Task: estimate the rev-vdW-DF2 result for isolated Re atom on a suspended pristine 1H-TaS2 monolayer (remark: not checked against measurements).
Answer: ΔE‡ for passage through the sheet, relative to the landing site 2.78 eV

Task: estimate the CCSD(T)//PBE0-D3(BJ) result for the gas-phase reaction ZrI4 → ZrI3 + I (remark: not checked against measurements).
Answer: bond strength as the dissociation enthalpy at T = 298 K 330.3 kJ mol⁻¹

Task: estimate the transition-state theory on PBE0-D3(BJ) result for the gas-phase reaction NiCp2 + H2O → NiCp(OH) + CpH (remark: not checked against measurements; the saddle lies below the separated products; the barrier from the reactants' complex may be much higher).
Answer: log10 of the pseudo-first-order rate constant in s⁻¹ at 100 Pa of co-reactant and 200 °C -7.1, log10 of the pseudo-first-order rate constant in s⁻¹ at 100 Pa of co-reactant and 300 °C -5.3 and log10 of the pseudo-first-order rate constant in s⁻¹ at 100 Pa of co-reactant and 400 °C -4.0

Task: estimate the PBEsol ΔSCF on r²SCAN+rVV10 geometries result for an O atom (in C10H10Co2O4; bonded to C, and to Rh of the surface) of reacted dicobalt hexacarbonyl tert-butylacetylene (split into C10H10Co2O4 (on Rh) and 2 × CO (on Rh)) on clean Rh(111) (at a coverage of 1.01/nm²) (remark: its lab check passed, but had no case like this; other products may be lower).
Answer: O 1s BE (vs. E_F, one-point calibration to experiment) 530.98 eV

Q: What does r²SCAN + Boltzmann transport with a constant mean free path give for hafnium silicide (Hf5Si3) (P63/mcm) (r2SCAN-optimized geometry) (remark: this method missed its lab check; the mean Hall coefficient's sign depends on the scattering that is assumed; the bands' parts of the mean Hall coefficient nearly cancel, so unequal scattering could change even its sign)?
A: The ordinary low-field Hall coefficient R_H for B ∥ a at 295 K (negative for electrons) is -1.67 ×10⁻¹⁰ m³/C, the ordinary part of the weak-field Hall coefficient at 295 K for H//c (R_H < 0 if electron-like) is -1.32 ×10⁻¹⁰ m³/C and the direction-averaged initial slope dρ_H/dB of the ordinary Hall resistivity at 295 K (negative if electron-like) is -1.55 ×10⁻¹⁰ m³/C.

Task: estimate the rev-vdW-DF2 result for a single Ge-for-Al substitution in the surface plane of RuAl(110) with mixed Al/Ru termination.
Answer: height of Ge relative to the top atomic plane of the clean surface 0.06 Å, off-site displacement of Ge 0.06 Å, shortest Ge–Ru distance 2.56 Å, shortest Ge–Al distance 3.04 Å, q_Bader(Ge) 0.12 e and maximum displacement of the host atoms 0.06 Å

Task: estimate the r²SCAN+rVV10 result for the reaction SiH4(g) → SiH3* + H* (dissociative adsorption; SiH3 goes to the Ga adatom and H to the N rest atom) at an adatom and the nearest rest atom (bare Ga and bare N) on clean GaN(000-1) with a 2×2 Ga-adatom reconstruction (1.05 nm² simulation cell) (remark: this method missed its lab check on barriers; a lower path may exist).
Answer: forward reaction barrier from the adsorbed state 0.19 eV, E_TS relative to separated reactants -0.25 eV, ΔE‡_rev 2.77 eV and overall energy barrier (largest rise from any state to a later one) 0.19 eV

Q: What does r²SCAN+rVV10 give for the etch step (*O)Si(OH)3 + H2O(g) → *OH + Si(OH)4(g) (H2O breaking the last Si-O back bond; once the site has reacted with 2 H2O) on a-SiO2 (4.1 OH/nm²) (four-coordinate Si site, Si-O = 1.62/1.63/1.63/1.63 Å in the initial state, 1.63 Å bond dissociates, 1.45 nm² periodic cell) (remark: one patch of a glass that a learned potential made; one site of one small amorphous model; the surface is metastable, as it has a lower form; charges from the smooth valence density)?
A: The q_Bader(reacting Si) at the TS is 3.22 e and the q_Bader(reacting H) at the TS is 0.66 e.

Task: estimate the GGA-PBEsol result for B segregant at the N-terminated Ru(0001)/TiN(111) coincidence interface (one solute per 1.01 nm² of interface, lattice-matched at 16:13 surface cells with a 13.9° twist, mismatch strain of 0.3% and 0.3% taken up by TiN) (remark: not checked against measurements; an idealized interface, with no sites tried inside the TiN).
Answer: lowest segregation energy, referenced to an interstitial site in bulk Ru (negative values favour segregation) -1.14 eV

Task: estimate the one-shot HSE06 on r²SCAN+rVV10 orbitals and geometries result for an isolated slab with 4 metal-atom layers built from bulk ferroelectric Pca21 HfO2 in the (111) orientation (polarization along c, 1 F⁻ adsorbed on the positive surface and 1 O replaced by F on the negative surface per 45 Å² cell) (remark: this method missed its lab check; the k-mesh can miss a band edge).
Answer: IP (bulk VBM, P⁺ surface) 8.68 eV and ionisation energy I from bulk E_v at the surface with negative bound charge 8.09 eV

Task: estimate the r²SCAN-D4//ωB97X-D3(BJ) result for the gas-phase dissociative ionization e⁻ + Ta(NtBu)H2 → Ta(NtBu)H⁺ + H + 2 e⁻ (remark: not checked against measurements).
Answer: thermochemical threshold at 0 K 9.84 eV

Q: What does LC-ωPBE-D3(BJ)/SMD//B3LYP-D4 give for wet-chemical Si-Ge bond oxidation in native-oxide-capped SiGe (cluster model Si(OSiH3)2(GeH3)-GeH3) by aqueous HO2⁻ (microsolvated by 3 additional H2O, c(etchant) = 1 mol/L, oxidation in multiple steps) (remark: this method missed its lab check; rough, as its top isn't a saddle; ωB97M-V's barriers for Ge and SiGe are far above those from measured etch rates)?
A: The Gibbs free energy of activation ΔG‡ at 25 °C for the greatest climb from the reactants or any previously reached minimum is 36.3 kJ mol⁻¹ and the base-10 logarithm of the per-bond Eyring rate in s⁻¹ at 25 °C and an etchant concentration of 1 mol L⁻¹ is 6.4.